Computed values

Cd2Zn2Se3Te(010) surface (space group Cm, no. 8), 6.3 Å slab by PBE0@PBE -> theoretical smallest direct gap 3.351 eV
SrCdZnAs2(11-20) surface (space group P3m1, no. 156), 8.6 Å slab by HSE06@PBE -> theoretical smallest direct gap 1.197 eV
zinc tin nitride (ZnSnN2) (space group P3m1, no. 156), (11-20) surface plane, 6.8 Å slab by RPBE -> theoretical smallest direct gap 0.259 eV
HgZnSSe(11-20) surface (space group R3m, no. 160), 16.3 Å slab by HSE06 -> theoretical smallest direct gap 1.731 eV
KMo3S3(0001) surface (space group P63/m, no. 176), 8.8 Å slab by HSE06 -> theoretical smallest direct gap 0.239 eV
GaAlAs2 (space group Pmn21), (100) surface, 8.1 Å film by PW91 -> theoretical smallest direct gap 1.731 eV
tiemannite (mercury(II) selenide), (110) surface plane, 11.1 Å slab by HSE06 -> theoretical smallest direct gap 0.947 eV [measured: bulk HgSe (F-43m): band gap = 0.0 eV (zero-gap material)]
ordered SnSe0.5Te0.5(11-20) surface (space group R-3m, no. 166), 8.7 Å slab by PBE -> theoretical smallest direct gap 0.636 eV